CdZn3S3Se (P3m1, #156), +3% (0001) biaxial strain
functional: DFT-PBEsol
strain normal to the (0001) plane: -1.968 %

Na2TaNbO6 (R3), +0.75% biaxial strain in the (0001) plane
functional: DFT-PBE
strain normal to the (0001) plane: -0.412 %

InGaNAs (R3m, #160), +1.2% (0001) biaxial strain
functional: DFT-PBE
strain normal to the (0001) plane: -0.960 %

In3Ga2AlP6 (P3m1), -2.4% biaxial strain in the (0001) plane
functional: DFT-PBEsol
strain normal to the (0001) plane: 1.367 %